Computed values

## AuTa (P4/mmm)
CHGNet 0.3.0 (machine-learned potential) results
bulk modulus: 182 GPa

## Sn3GeSi2N8 (No. 6), -1.5% strain applied along the [010] axis
DFT-PBE results
longest distance from N to its first shell of neighbours: 2.087 Å
mean transverse strain: 0.243 %